{"formula": "FeO2", "sg": "I41/amd", "xc": "r²SCAN+U", "total magnetic moment per atom [μ_B/atom]": 0.00}